crystal & symmetry & system & method & remark & result \\
\hline
orthorhombic CdO$_8$Sn$_7$ & Pmm2, #25 & $\mathrm{V_{Sn}}^{0}$ (site 3 of 4), 32-atom cell, from the pure elements & MACE-MPA-0 (machine-learned potential) & doubtful: it includes the strain energy of another functional's geometry & E$_f$ 1.89 eV \\
rock-salt ScN & Fm-3m & Hf substituting for Sc, 12.5% Hf & optB88-vdW & - & D(E) averaged from about 0.4 eV below to about 0.4 eV above E$_F$ 0.107 states/eV per atom \\
hexagonal AuMg$_3$Pd$_2$Sc$_3$ & P$\bar{6}$2m, #189 & - & HSE12 & - & calculated VBM–CBM gap 0.00 eV \\
Ga$_{10}$La$_2$Pd & - & film, in (101) orientation,, about 13 Å thick (on the ordered crystal's own axes) & hybrid DFT (HSE06) & - & work function 4.12 eV \\
In4Al2P5Sb & P1 & Si substituting for P (site 5 of 5), 1 in 10 & DFT (LDA) & doubtful & calculated largest energy gap near the Fermi level 0.223 eV \\
KTe$_2$Zr & - & film, in (11$\bar{2}$0) orientation,, about 8 Å thick (on the ordered crystal's own axes), with Na for the outermost K & vdW-DF-C09 & - & work function 3.83 eV \\
In2Al4As3Sb3 & P3m1 & neutral In vacancy (next to 4 As), 48-atom cell & r²SCAN50 & doubtful: the moment doesn't fit the electron count, so bands are partly filled on this k-mesh & calculated largest energy gap near the Fermi level 0.340 eV; calculated energy gap between occupied and unoccupied states 0.000 eV; total spin magnetic moment of the cell 2.5 Bohr magnetons; maximum atom-resolved spin moment 0.386 Bohr magnetons \\
monoclinic PtRhSr$_4$(001) surface & C2/c, #15 & 5.6 Å film & WC & - & work function 0.93 eV \\
monoclinic Se$_8$SnTaZr$_2$ & Pm, #6 & nanosheet, 2 layers & r²SCAN+D3(BJ)-ATM & - & work function 5.45 eV \\
orthorhombic Ge$_4$Ir$_2$LaSr & Amm2, #38 & - & DFT (r2SCAN) & - & cell volume per atom 21.1 Å3/atom \\
orthorhombic Ca$_2$O$_3$V & Immm, #71 & $\mathrm{Vac_{O}}^{0}$ (site 1 of 2), 36-atom cell & DFT (r2SCAN) & - & total spin magnetic moment of the cell 0.000 Bohr magnetons; maximum atom-resolved spin moment 2.439 Bohr magnetons \\
hexagonal Cu$_{12}$GaInSn$_2$ & P$\bar{6}$m2, #187 & - & DFT (r2SCAN) & - & density ρ 9.079 g/cm³; avg. NN distance r$_{NN}$ 2.588 Å; average nearest-neighbor distance around In (CN = 12) 2.715 Å; average nearest-neighbor distance around Ga (CN = 12) 2.666 Å \\
orthorhombic MoTaW$_2$ & Pmmm, #47 & - & DFT (r2SCAN) & - & D(E) averaged from about 0.4 eV below to about 0.4 eV above E$_F$ 0.430 states/eV per atom \\
Nb8V2Mo & C2/m & - & DFT-PBEsol & - & calculated VBM–CBM gap 0.00 eV \\
Ba3Sb2P & P-62m & neutral Sb vacancy, 36-atom cell & DFT (r2SCAN) & - & largest host-atom relaxation distance 0.833 Å \\
cubic AlLiPdZr & F$\bar{4}$3m, #216 & $\mathrm{Mg_{Li}}$, 1 in 8 & r²SCAN+D3(BJ)-ATM & - & substitution energy 0.99 eV \\
monoclinic Mg$_3$Se$_2$Te & Cc, #9 & $\mathrm{P_{Se}}$ (site 1 of 2), 1 in 16 & DFT (r2SCAN) & - & calculated largest energy gap near the Fermi level 2.226 eV; calculated energy gap between occupied and unoccupied states 0.526 eV \\
monoclinic FMoO$_4$Sc & C2/m, #12 & $\mathrm{V_{O}}^{0}$ (site 2 of 3), 28-atom cell & r²SCANh & - & calculated largest energy gap near the Fermi level 2.686 eV; calculated energy gap between occupied and unoccupied states 2.207 eV \\
Ba2In2O5 & C2/c & Zn substituting for In, 1 in 8 & WC & - & total spin magnetic moment of the cell 1 Bohr magnetons; maximum atom-resolved spin moment 0.446 Bohr magnetons \\
monoclinic FeSSe & P2$_1$/c, #14 & $\mathrm{S_{i}}^{0}$, 24-atom cell & GW (G0W0@r²SCAN) & - & calculated largest energy gap near the Fermi level 0.890 eV; calculated energy gap between occupied and unoccupied states 0.890 eV \\
monoclinic S$_4$Se$_4$Sn$_3$Ta & P2/m, #10 & $\mathrm{As_{S}}$ (next to 2 Sn and 1 Ta), 1 in 8 & rVV10 & - & substitution energy 1.52 eV \\
orthorhombic BaCu$_2$Ga$_5$ & Immm, #71 & $\mathrm{Ni_{Cu}}$, 1 in 8 & DFT-PBEsol & - & D(E) averaged from about 0.4 eV below to about 0.4 eV above E$_F$ 0.330 states/eV per atom \\
tetragonal Ga$_4$PdSc$_5$(110) surface & P4/mmm, #123 & 9.4 Å film & PET-OMAD-S (machine-learned potential) & - & surface energy 1.29 J m-2 \\
monoclinic AuBiO$_6$Sr$_2$ & C2/m, #12 & $\mathrm{V_{Au}}^{0}$, 50-atom cell, from the pure elements & DFT (r2SCAN) & - & E$_f$ 5.32 eV \\